Computed values

With HSE06, we obtain for CuYS2 (C2/m) a minimum distance from Cu to any other atom of 2.331 angstrom.

Calculations on C7H4I2Se (P21/m) with PBEsol+D3(BJ) (remark: doubtful: it includes the strain energy of another functional's geometry) yield a formation energy from the elements of 0.23 eV per atom.